Simulation summary

MACE-MPA-0 (machine-learned potential) gives the (100) surface of FeCoPt4Ni2 in I4/mmm (9.5 Å film) a γ$_{surf}$ of 2.05 J m⁻².
DFT (r2SCAN) predicts that intermetallic BaIrRh$_{2}$In$_{4}$(10$\bar{1}$0) surface in R$\bar{3}$m, rhombohedral (5.2 Å film) has a γ$_{surf}$ of 1.00 J m⁻².
DFT-PBEsol predicts that the (110) surface of half-Heusler HfRhAs in F-43m (6.4 Å film) has a γ$_{surf}$ of 1.93 J m⁻².
hybrid DFT (HSE06) predicts that cobalt(0001) surface in P6/mmm, hexagonal (10.4 Å film) (remark: doubtful: it includes the strain energy of another functional's geometry) has a γ$_{surf}$ of 1.18 J m⁻². In experiments on Co (Fm-3m), the mean surface energy is 2.282 J/m² (high temperature, near melting point).
r²SCAN+SOC predicts that the (100) surface of MgLaIrGe2 in I-4m2 (8.3 Å film) (remark: doubtful: it includes the strain energy of another functional's geometry) has a γ$_{surf}$ of 1.28 J m⁻².
hybrid DFT (HSE06) gives intermetallic Mn$_{2}$Fe$_{3}$Pd$_{3}$Ni$_{2}$(110) surface in P4mm, tetragonal (3.8 Å film) (remark: not the ground state; doubtful: it includes the strain energy of another functional's geometry) a γ$_{surf}$ of 1.54 J m⁻².
PET-OMat-S (machine-learned potential) predicts that intermetallic CaLaNiCu(110) surface in Amm2, orthorhombic (4.3 Å film) has a γ$_{surf}$ of 0.71 J m⁻².
DFT-PBEsol predicts that B$_{2}$NP(11$\bar{2}$0) surface in R3m, rhombohedral (5.8 Å film) has a γ$_{surf}$ of -0.17 J m⁻².
DFT-PBEsol predicts that intermetallic Ta$_{2}$Al(101) surface in I4/mcm, tetragonal (13.9 Å film) has a γ$_{surf}$ of 2.58 J m⁻².
DFT-PBEsol gives intermetallic Ti$_{5}$ZnGa$_{2}$(100) surface in I4/mmm, tetragonal (9.9 Å film) a γ$_{surf}$ of 1.89 J m⁻².
DFT-PBEsol predicts that the (010) face of beryllium zinc telluride Be$_{2}$ZnTe$_{3}$ in Cc, monoclinic (6.1 Å film) has a γ$_{surf}$ of 0.45 J m⁻².
hybrid DFT (HSE06) gives the (100) face of strontium zinc germanide SrZn$_{2}$Ge$_{2}$ in P4/nmm, tetragonal (8.7 Å film) (remark: doubtful: it includes the strain energy of another functional's geometry) a γ$_{surf}$ of 0.75 J m⁻².
vdW-DF2 predicts that lanthanum tantalate(001) surface in I4$_{1}$/a, tetragonal (5.7 Å film) has a γ$_{surf}$ of 0.85 J m⁻².
MACE-MPA-0 (machine-learned potential) predicts that the (100) surface of ZrAuCu in I4mm (3.4 Å film) has a γ$_{surf}$ of 1.60 J m⁻².
BLYP predicts that intermetallic PdAu$_{2}$Zn$_{6}$(100) surface in C2/m, monoclinic (8.3 Å film) (remark: doubtful: it includes the strain energy of another functional's geometry) has a γ$_{surf}$ of 0.41 J m⁻².
DFT-PBEsol gives La$_{2}$NSeF(010) surface in C2/m, monoclinic (8.1 Å film) a γ$_{surf}$ of 0.84 J m⁻².